DFT results

Formula & System & Theory & Result \\
\hline
wurtzite AlN & vacancy–H defect pair (V$_{N}$–H$_{i}$), charge 0, atom: Al with 1 H at 1.64 Å and 3 N at 1.89 to 1.91 Å, 1.6 Å from the defect & r2SCAN meta-GGA & QTAIM atomic charge of Al in the ground state 2.31 e; change in Al Bader charge relative to the perfect crystal -0.09 e \\
corundum (Al$_{2}$O$_{3}$) & F–vacancy defect pair (F$_{O}$–V$_{O}$), charge +1, atom: Al with 4 O at 1.85 to 2.04 Å and 1 F at 1.99 Å, 1.7 Å from the defect & r2SCAN meta-GGA & QTAIM atomic charge of Al in the ground state 1.63 e; change in Al Bader charge relative to the perfect crystal -0.88 e \\
clean NiAl(110) surface & surface Al atom (bonded to 6 Ni and 3 Al, and to N of the adsorbate; 0.2 Å above the adsorbate-free surface's top heavy atom) beside intact adsorbed SiH2(NMe2)2, 1.08 nm⁻² coverage & r2SCAN on r2SCAN+rVV10 geometries & atoms-in-molecules (AIM) charge on Al in the ground state 1.78 e; Bader charge of Al with the core hole (hole charge included) 0.35 e \\